At the r2SCAN on HSE06 geometries level, a N-on-Ga antisite defect (N_Ga) in GaN (charge +3, spin 1/2, about Cs symmetry, nucleus: N with 3 Ga at 1.92 to 1.95 Å, with the most spin) (remark: in a test radical the isotropic part was over 25% off the all-electron value) shows an isotropic ¹⁴N hyperfine coupling a of 57.5 MHz and an axial ¹⁴N hyperfine coupling b (A∥ = a + 2b) of 38.2 MHz.
At the PBEsol on HSE06 geometries level, the vacancy–Si complex (V_N–Si_N) in beta-Si3N4 (P6_3/m, no. 176) (charge -1, spin 1/2, on the N site with 3 Si at a mean 1.74 Å and the N site with 3 Si at a mean 1.74 Å, about C1 symmetry, nucleus: N with 3 Si at 1.73 to 1.74 Å, 6.03 Å from the atom with the most spin) (remark: this charge is never the stable one) shows an isotropic ¹⁴N hyperfine coupling a of 7.08 MHz, an axial ¹⁴N hyperfine coupling b (A∥ = a + 2b) of 0.74 MHz, a quadrupole coupling eQVzz/h of ¹⁴N of -2.35 MHz and a net spin on the atom (in its Voronoi cell) of 0.016 electrons.
According to r2SCAN on HSE06 geometries, B incorporated on the Al sublattice (B_Al) in AlN (charge +1, spin 1/2, about Cs symmetry, nucleus: N with 4 Al at 1.88 to 1.91 Å, 2.91 Å from the atom with the most spin, mean of 2 alike) (remark: in a test radical the isotropic part was over 25% off the all-electron value) has an isotropic ¹⁴N hyperfine coupling a of 4.35 MHz and an axial ¹⁴N hyperfine coupling b (A∥ = a + 2b) of 2.56 MHz.
According to DD-PBE0 on HSE06 geometries, the vacancy–C complex (V_N–C_N) in Si2N2O (Cmc2_1, no. 36) (charge +3, spin 1/2, about C1 symmetry, nucleus: N with 3 Si at 1.64 to 1.76 Å, 2.88 Å from the atom with the most spin) has an isotropic ¹⁴N hyperfine coupling a of 6.32 MHz, an axial ¹⁴N hyperfine coupling b (A∥ = a + 2b) of 1.79 MHz, a quadrupole coupling eQVzz/h of ¹⁴N of -2.15 MHz and a net spin on the atom (in its Voronoi cell) of 0.030 electrons.